Calculated properties

Calculations on the reaction [VO(H2O)5]²⁺ + NH2OH ⇌ [VO(NH2OH)(H2O)4]²⁺ + H2O in aqueous solution (ligand, in any protonation state: hydroxylamine) with r2SCAN-D4/SMD//B3LYP-D4 with no outer waters (remark: the same calculation in ωB97M-V/SMD missed its lab check; the method's mean absolute error on like measurements is 10.1 log units) yield a log stability constant (log₁₀ K) at 25 °C of 7.2.